DFT results

compound; symmetry; case; method; remark; ΔH_sol (elemental solute reference) [eV]
L12 FeNi3; Pm-3m; dilute Ba solute; r2SCAN; "it replaces Fe; with a chemical potential of -0.51 eV for the replaced atom"; 4.50